Calculated properties

[r2SCAN] AgZnF5 (space group P-1): Bader volume averaged over Ag sites = 15.5 Å3, Bader volume averaged over Zn sites = 8.3 Å3, Bader volume averaged over F sites = 14.8 Å3